Computed values

| Compound | Space group | Method | Result |
|---|---|---|---|
| Al2Gd6S14Si | P3, No. 143 | DFT-r2SCAN | closest Si–S contact distance 2.11 Å; closest Al–S contact distance 2.20 Å; closest Gd–S contact distance 2.76 Å |
| Ra3In2O6 (radium indium oxide) | I4/mmm, No. 139 | DFT-r2SCAN | closest In–O contact distance 2.08 Å; closest Ra–O contact distance 2.71 Å |
| LiSr6Tl intermetallic | I4/mmm, No. 139 | DFT-r2SCAN | closest Li–Sr contact distance 3.55 Å; closest Sr–Tl contact distance 3.55 Å; Sr–Sr nearest-neighbor distance 4.05 Å |
| YAg3Sc2Se6 (yttrium silver scandium selenide) | C2/m, No. 12 | DFT-r2SCAN | closest Sc–Se contact distance 2.73 Å; closest Ag–Se contact distance 2.80 Å; closest Y–Se contact distance 2.86 Å |
| Ga4GeSe7 | Pc, No. 7 | r2SCAN+rVV10 | closest Ga–Se contact distance 2.34 Å; closest Ge–Se contact distance 2.58 Å |
| Co2NiSi | P4/mmm | DFT-r2SCAN | Co–Co nearest-neighbor distance 2.42 Å; closest Ni–Si contact distance 2.42 Å |
| BaCrNiAs2 | I-4m2 | DFT-r2SCAN | closest Cr–As contact distance 2.43 Å; closest Ni–As contact distance 2.43 Å; closest Ba–As contact distance 3.42 Å |
| C19H31ClN2O | P1, No. 1 | r2SCAN+rVV10 | closest H–N contact distance 1.02 Å; closest C–H contact distance 1.08 Å; closest C–O contact distance 1.23 Å; C–C nearest-neighbor distance 1.39 Å; closest H–Cl contact distance 2.08 Å |
| Mg3Ge2 (magnesium germanide) | P4_32_12, No. 96 | DFT-r2SCAN | Ge–Ge nearest-neighbor distance 2.60 Å; closest Mg–Ge contact distance 2.74 Å |
| TiFe3Ni12 intermetallic | P4/mmm, No. 123 | DFT-r2SCAN | closest Fe–Ni contact distance 2.48 Å; Ni–Ni nearest-neighbor distance 2.48 Å; closest Ti–Ni contact distance 2.49 Å |
| BaCuHg2F8 | P-1 | DFT-r2SCAN | closest Cu–F contact distance 1.86 Å; closest Hg–F contact distance 2.27 Å; closest Ba–F contact distance 2.55 Å |
| SrZn6Ga2 intermetallic | P4/mmm, No. 123 | DFT-r2SCAN | closest Zn–Ga contact distance 2.54 Å; Zn–Zn nearest-neighbor distance 2.70 Å; closest Sr–Ga contact distance 3.26 Å |
| YSc4S5 (yttrium scandium sulfide) | Immm, No. 71 | DFT-r2SCAN | closest Sc–S contact distance 2.59 Å; closest Y–S contact distance 2.65 Å |
| B3Li3Nd2O9 | P2_1/c, No. 14 | DFT-r2SCAN | closest B–O contact distance 1.37 Å; closest Li–O contact distance 1.91 Å; closest Nd–O contact distance 2.41 Å |
| ordered MnRh2Ga0.5Al0.5 | P4/mmm, No. 123 | DFT-r2SCAN | closest Mn–Rh contact distance 2.60 Å; closest Rh–Al contact distance 2.60 Å; closest Rh–Ga contact distance 2.61 Å |
| Na2UO4 | Pccn | DFT-r2SCAN | closest U–O contact distance 1.92 Å; closest Na–O contact distance 2.30 Å |
| Rb2PbInCl5 | Cmc21 | r2SCAN+rVV10 | closest In–Cl contact distance 2.77 Å; closest Pb–Cl contact distance 2.84 Å; closest Rb–Cl contact distance 3.32 Å |
| MgHgNiF6 | P-31c | r2SCAN+U | closest Mg–F contact distance 1.98 Å; closest Ni–F contact distance 2.00 Å; closest Hg–F contact distance 2.32 Å |
| Ca5MgNi4 | C2/m | DFT-r2SCAN | Ni–Ni nearest-neighbor distance 2.30 Å; closest Mg–Ni contact distance 2.52 Å; closest Ca–Ni contact distance 2.80 Å |
| ordered Zr0.5Ti0.5Te2 | C2/m, No. 12 | r2SCAN+rVV10 | closest Ti–Te contact distance 2.80 Å; closest Zr–Te contact distance 2.88 Å |
| Y2AcIn3Te6 (yttrium actinium indium telluride) | C2/m, No. 12 | r2SCAN+rVV10 | closest Y–Te contact distance 3.09 Å; closest Ac–Te contact distance 3.28 Å; closest In–Te contact distance 3.31 Å |
| TmAlSi | Cmcm | DFT-r2SCAN | closest Al–Si contact distance 2.63 Å; closest Tm–Si contact distance 2.86 Å |
| Ba2Sr3Mg3 | Immm | DFT-r2SCAN | closest Sr–Mg contact distance 3.60 Å; closest Ba–Mg contact distance 3.71 Å |
| C2H6BiN9OS | P-1, No. 2 | r2SCAN+rVV10 | closest C–H contact distance 1.09 Å; N–N nearest-neighbor distance 1.14 Å; closest O–S contact distance 1.54 Å; closest Bi–O contact distance 2.39 Å |
| Sc2Mn4Ga3C3 | C2/c | DFT-r2SCAN | closest Mn–C contact distance 1.97 Å; closest Sc–C contact distance 2.27 Å; Ga–Ga nearest-neighbor distance 2.62 Å |
| Y2Al3 | Fdd2 | DFT-r2SCAN | Al–Al nearest-neighbor distance 2.67 Å; closest Y–Al contact distance 3.07 Å |
| MgNi2Cu intermetallic | I4/mmm, No. 139 | DFT-r2SCAN | closest Mg–Ni contact distance 2.55 Å; closest Ni–Cu contact distance 2.55 Å |
| Tl2BaS2 (thallium barium sulfide) | R-3m, No. 166 | r2SCAN+rVV10 | closest Tl–S contact distance 2.98 Å; closest Ba–S contact distance 3.14 Å |
| BaCuVS3 (barium copper vanadium sulfide) | Cmcm, No. 63 | DFT-r2SCAN | closest Cu–S contact distance 2.27 Å; closest V–S contact distance 2.51 Å; closest Ba–S contact distance 3.14 Å |
| FGe4Na5O16Pr4 | I-4, No. 82 | DFT-r2SCAN | closest Ge–O contact distance 1.75 Å; closest Pr–O contact distance 2.36 Å; closest Na–O contact distance 2.39 Å; closest Pr–F contact distance 2.62 Å |
| Li2V6O15 | C2/m | r2SCAN+U | closest V–O contact distance 1.60 Å; closest Li–O contact distance 1.91 Å |
| CsRbFe2I8 | C2/m | r2SCAN+U+rVV10 | closest Fe–I contact distance 2.55 Å; closest Rb–I contact distance 3.73 Å; closest Cs–I contact distance 3.80 Å |